Simulation summary

When the point defect As<sub>C</sub> in AgCsC<sub>2</sub> (P4<sub>2</sub>/mmc) (site fraction 1/16) is calculated with HSE06 hybrid DFT, the calculated width of the largest electronic gap close to E<sub>F</sub> is 1.954 eV, the calculated E<sub>gap</sub> (HOMO-LUMO) is 0.857 eV, the total spin magnetic moment of the cell is 1 Bohr magnetons and the maximum site-projected spin moment is 0.326 Bohr magnetons.

When Ni<sub>2</sub>SiO<sub>4</sub> (Fd-3m) is calculated with LDA+U, the calculated width of the largest electronic gap close to E<sub>F</sub> is 2.679 eV and the calculated E<sub>gap</sub> (HOMO-LUMO) is 2.679 eV.